Compound  Symmetry  Case  Functional  Remark  Result
Zr6BiSb  Pm-3  substitutional As impurity at the Bi site, 1 out of 4  r2SCAN-L  -  N(E) within ~0.4 eV of E_F 1.278 states/eV per atom
YAlSn2  P4/mmm  neutral H at an interstitial site, 32 atoms per supercell  DFT-PBEsol  -  N(E) within ~0.4 eV of E_F 0.433 states/eV per atom
SnPt4Se10  P-3m1  -  rVV10  -  N(E) within ~0.4 eV of E_F 0.263 states/eV per atom
RhZnSn  F-43m  -  r2SCAN+rVV10  -  N(E) within ~0.4 eV of E_F 0.433 states/eV per atom
Sc2Pd2Sn  R-3m  -  DFT-r2SCAN  -  N(E) within ~0.4 eV of E_F 0.307 states/eV per atom
Y5Ir2Ga  Fmmm  substitutional Sn impurity at the Ga site, 1 out of 4  HISS  -  N(E) within ~0.4 eV of E_F 0.732 states/eV per atom
YIn3Te4  R-3m  -  DFT-r2SCAN  -  N(E) within ~0.4 eV of E_F 0.273 states/eV per atom
delta-Al3Ni2  P-3m1  Pb substituting for Al (11-fold site), 1 in 18  MS-PBEl  -  N(E) within ~0.4 eV of E_F 0.271 states/eV per atom
SrCa3Pt  Pm-3m  -  AM05  -  N(E) within ~0.4 eV of E_F 0.664 states/eV per atom; modulus of rigidity (Hill average) 16.97 GPa; Young's modulus E in the Hill approximation 42.69 GPa; C11 60.54 GPa; C12 13.85 GPa; C44 13.67 GPa
Fe3Co5  R-3m  substitutional Ga impurity at the Co site (next to 8 Co), 1 out of 20  DFT-PBEsol  -  N(E) within ~0.4 eV of E_F 0.886 states/eV per atom; spin polarization ratio near the Fermi energy -60.62 %; highest spin magnetic moment among all atomic sites 2.759 μ_B
YbRu2Si2  I4/mmm  neutral Si monovacancy, 25 atoms per supercell  HISS  -  N(E) within ~0.4 eV of E_F 0.391 states/eV per atom
Nb3Rh  P4/mmm  substitutional Ti impurity at the Nb site (next to 8 Nb), 1 out of 24  DFT-HSE06  -  N(E) within ~0.4 eV of E_F 0.672 states/eV per atom
YScCu  I4mm  neutral Y-on-Sc antisite, 27-atom cell  N12  -  N(E) within ~0.4 eV of E_F 1.198 states/eV per atom
anti-ThCr2Si2-type La2BiO2  -  substitutional Hf impurity at the Bi site, with 20% hafnium  DFT-r2SCAN  -  N(E) within ~0.4 eV of E_F 0.133 states/eV per atom
CaMgIn  Pnma  neutral Mg monovacancy, 24 atoms per supercell  DFT-HSE06  -  N(E) within ~0.4 eV of E_F 0.508 states/eV per atom
Zr3AlC2 MAX phase  -  substitutional S impurity at the C site, 1 out of 12  DFT-HSE06  -  N(E) within ~0.4 eV of E_F 0.236 states/eV per atom
MgCu4Bi  F-43m  Sn substituting for Bi, 12.5% Sn  DFT-HSE06  -  N(E) within ~0.4 eV of E_F 0.255 states/eV per atom
RhIn2  P4/mmm  Co substituting for Rh, 1 in 8  r2SCAN+rVV10  -  N(E) within ~0.4 eV of E_F 0.479 states/eV per atom
WV2O6  P42/mnm  substitutional Pd impurity at the vanadium site, 1 out of 8  DFT-HSE06  -  N(E) within ~0.4 eV of E_F 0.027 states/eV per atom; spin polarization ratio near the Fermi energy 96.88 %; net spin magnetisation per cell 11 μ_B; highest spin magnetic moment among all atomic sites 1.613 μ_B
Ba8Pd3Cu  R-3m  neutral Pd interstitial, 24 atoms per supercell  SCAN+rVV10  -  N(E) within ~0.4 eV of E_F 0.652 states/eV per atom
TiV3In2C2  P3m1  -  DFT-HSE06  -  N(E) within ~0.4 eV of E_F 0.412 states/eV per atom
TiSbTe  C2/m  -  r2SCAN+D3(BJ)  doubtful: the average over energy may be far from the value at the Fermi level itself, and can even change the other way  N(E) within ~0.4 eV of E_F 0.252 states/eV per atom
AgInGa2  P4/mmm  -  DFT-HSE06  -  N(E) within ~0.4 eV of E_F 0.323 states/eV per atom
CaLaAgSi3  Fmmm  Zn substituting for Si (site 1 of 2), 1 in 12  HISS  -  N(E) within ~0.4 eV of E_F 0.276 states/eV per atom
NbRhNi8Al2  P4/mmm  substitutional Fe impurity at the Rh site, 1 out of 4  DFT-r2SCAN  -  N(E) within ~0.4 eV of E_F 0.584 states/eV per atom; spin polarization ratio near the Fermi energy -43.20 %; net spin magnetisation per cell 7.814 μ_B; highest spin magnetic moment among all atomic sites 2.149 μ_B
ζ′-Au5Sn  -  -  r2SCAN+SOC  -  N(E) within ~0.4 eV of E_F 0.268 states/eV per atom
Ba2LaYSe4  P2/m  -  DFT-PBEsol  -  N(E) within ~0.4 eV of E_F 0.387 states/eV per atom
YSc2Pd4In  R-3m  neutral Sc antisite on the Y site, 32 atoms per supercell  rev-vdW-DF2  -  N(E) within ~0.4 eV of E_F 0.611 states/eV per atom
Ag6GaAl  P4/mmm  -  N12  -  N(E) within ~0.4 eV of E_F 0.297 states/eV per atom
Au12CuIn3  Amm2  neutral N at an interstitial site, 32 atoms per supercell  DFT-r2SCAN  -  N(E) within ~0.4 eV of E_F 0.292 states/eV per atom
Zr3Ti3NiSb2  P31m  substitutional Ag impurity at the Ti site, 1 out of 9  DFT-PBEsol  -  N(E) within ~0.4 eV of E_F 0.917 states/eV per atom
NpB2  P6/mmm  neutral Np monovacancy, 24 atoms per supercell  DFT-PBEsol  -  N(E) within ~0.4 eV of E_F 1.067 states/eV per atom; spin polarization ratio near the Fermi energy 0.49 %; net spin magnetisation per cell 1.114 μ_B; highest spin magnetic moment among all atomic sites 1.590 μ_B